Simulation summary

Cu2In5Mg4 (space group P2/m) by r²SCAN -> EFG tensor eigenvalue Vzz for Cu -2.77 ×10²¹ V/m², asymmetry parameter of the electric field gradient at Cu 0.97, Cu NQCC (absolute value) 14.7 MHz, highest Cu NQR frequency 8.43 MHz
CsO4PSn (space group Pnma) by r²SCAN -> volume per atom 19.8 Å³/atom